DFT results

Q: What does r2SCAN meta-GGA give for an O atom (bonded to 1 Ga and 2 Zn; 2.85 Å from the defect) at interstitial H (charge +1; as a hydroxyl; nearest metals Zn at 2.3 Å, Zn at 2.4 Å, Zn at 2.5 Å, In at 2.5 Å and In at 2.7 Å) in InGaZnO4 (amorphous) (remark: such values missed their lab check; a learned potential made the glass)?
A: The ¹⁷O quadrupole coupling C_Q (eQV_zz/h) is -4.54 MHz and the EFG asymmetry parameter η is 0.50.